DFT results

Formula & Space group & Theory & D$_{calc}$ [g/cm^3] & Energy above the convex hull of competing phases [meV per atom] & Crystal binding energy relative to isolated atoms [eV atom⁻¹] & Total DOS at the Fermi energy [per eV per atom] \\
\hline
Pt3Tl2Pb & P6/mmm & r2SCAN+rVV10 & 15.21 & 128 & 4.45 & 0.51 \\